Calculations on the process CF2BrI(g) + e⁻ → CF2I(g) + Br⁺(g) + 2e⁻ with PBE0-D3(BJ)//ωB97X-D3(BJ) yield a thermochemical onset at 0 K of 14.37 eV.